DFT results

DFT-r2SCAN predicts that Ag6CrSiO8 (No. 141) has a Drude plasma frequency of 0.42 eV, a root-mean-square Fermi velocity of 1.60 ×10⁵ m/s, a product of electrical resistivity ρ and carrier mean free path λ of 498 ×10⁻¹⁶ Ω m², a lowest plasma frequency ωp of 0.41 eV, a maximum plasma frequency of 0.45 eV and a resistivity scaling figure of merit ρλ for the best axis of 442 ×10⁻¹⁶ Ω m².